Crystal	Space group	Functional	Remark	Result
AlB2-type NbB<sub>2</sub>	-	r²SCAN	-	percent change of axes for 1 percent of volume (a) 0.29; percent change of axes for 1 percent of volume (c) 0.41
wurtzite-stannite Cu2CdGeS4	Pmn21	r2SCAN+SOC	The undoped crystal's own electrons and holes change the coefficient by 10 μV/K or more up to 10¹⁹ per cm³ at 900 K, and the second set's often at heavier doping and lower temperature too. Those values hang on the gap, and on giving electrons and holes the same relaxation time. r2SCAN usually makes a gap too narrow. HSE06 gives these bands a gap of 1.67 eV	undoped Seebeck coefficient (a, 600 K) -409 μV/K; undoped Seebeck coefficient (a, 900 K) -287 μV/K; undoped Seebeck coefficient (b, 600 K) -585 μV/K; undoped Seebeck coefficient (b, 900 K) -396 μV/K; undoped Seebeck coefficient (c, 600 K) -574 μV/K; undoped Seebeck coefficient (c, 900 K) -375 μV/K